Calculated properties

formula	symmetry	system	method	energy relative to the unstrained structure [meV/atom]	uniaxial tensile stress (negative in compression) [GPa]
monoclinic Ba2BiSbO6	C2/m	+2% axial strain in the [100] direction	r²SCAN+D3(BJ)-ATM+SOC	3.201	3.250